Compound, Symmetry, Case, Method, Remark, Specific surface energy [J m⁻²]
(210)-oriented Mn3Co8Si5 surface, Pm-3m, -, DFT-r2SCAN, -, 2.5
(111)-oriented perovskite SrRhO3 surface, Pnma, -, DFT-r2SCAN, -, 1.3
(0001)-oriented FeCoSi2 surface, R3, -, DFT-r2SCAN, -, 2.2
Al3Si10P3, Pmm2, (010) surface, r2SCAN+rVV10, -, 1.1
(102)-oriented CoNiBe2 surface, P4/mmm, ISPIN = 1, DFT-r2SCAN, -, 3.3
C5H8ON2F4, C2/c, (110) surface, r2SCAN+rVV10, -, 0.1
(113)-oriented Sc2Al5Si surface, P4/mmm, -, r2SCAN+rVV10, -, 1.3
(011)-oriented BaLu2MnO5 surface, Pnma, -, r2SCAN+U, -, 1.1
Cd2ZnAlSi2As5S, P1, (1-10) surface, DFT-r2SCAN, -, 0.6
Mg3As2I12, P622, (10-12) surface, DFT-r2SCAN, may be polar, 0.1
(110)-oriented Li2ZnGa surface, F-43m, -, DFT-r2SCAN, -, 0.9
(10-1)-oriented V3Mo3C5 surface, Cm, -, DFT-r2SCAN, -, 1.8